DFT results

crystal  symmetry  case  method  electron affinity [eV]  lab value
phenacite-type trigermanium tetranitride(0001) surface  -  film 7.7 angstroms in thickness  revPBE+D3(BJ)  4.82  -
tetragonal BaO2  I4/mmm  (001) surface, 13.7 Å film  r2SCAN+rVV10  1.94  -
hexagonal cadmium(II) sulfide(10-10) surface  -  film 10.7 angstroms in thickness  DFT (PBE)  4.37  CdS (P63mc): electron affinity = 4.5 eV
SnSeO4  -  sheet  DFT (PBE)  4.08  -